wurtzite AlN(0001) thin film sandwiched between WSi₂(110) electrodes under short-circuit conditions, 8 cation planes thick, tetragonal WSi2 strained to fit the film, abrupt single-domain model, polarized from bottom to top, with one N moved from the film's outermost layer into the electrode at the top interface, one per 75 Å², neutral cell; PBEsol on r2SCAN+rVV10 geometries (remark: not checked against measurements; an electrode reconstructed); reaction energy for nitrogen transfer from the film into the electrode: 4.08 eV
wurtzite AlN(0001) thin film sandwiched between RuAl(110) electrodes under short-circuit conditions, 8 cation planes thick, CsCl-type RuAl strained to fit the film, abrupt single-domain model, polarized from bottom to top, with one N moved from the film's outermost layer into the electrode at the top interface, one per 83 Å², neutral cell; RPBE on r2SCAN+rVV10 geometries (remark: not checked against measurements; the electrode is strained by up to 6.2%; an electrode reconstructed); reaction energy for nitrogen transfer from the film into the electrode: 2.62 eV